Calculated properties

According to DD-PBE0, molecular O2 at an interstitial site in a-InGaZnO4 (adjacent to a void, where the charge 0 state is a triplet O2 molecule with one O bound to Zn (2.25 Å) and one bound to no metal) (remark: a learned potential made the glass; not checked against measurements, and a related check on crystals missed; one site in one model) has an effective correlation energy U of 0.40 eV.
At the r2SCAN meta-GGA level, a C dangling bond (backed by three Si, a C adatom over a second-layer C) near the interface of SiO2 on the polar faces of 4H-SiC (model 2) (depth 0.4 Å in a-SiO2 from interface 1, on Si-face 4H-SiC (0001)) (remark: one site in one model; the same calculation in HSE06 missed its lab check) shows an effective correlation energy U (charge 0) of 0.89 eV.
According to r2SCAN meta-GGA, interstitial hydrogen near the Si(001)/SiO2 interface (model 2) (distance to interface 1 = 5.3 Å, in a-SiO2, CN(O) = 1 at q = +1, CN(Si) = 1 at q = -1) (remark: one site in one model; its depth differs with its charge; the same calculation in HSE06 missed its lab check) has an effective correlation energy U (charge 0) of -0.98 eV.